{"compound": "cubic Ca2Sn", "system": "uniaxial [001] strain of +2%", "method": "TM", "ΔE vs. the undeformed cell [meV per atom]": 2.507, "uniaxial stress (tension positive) [GPa]": 1.268}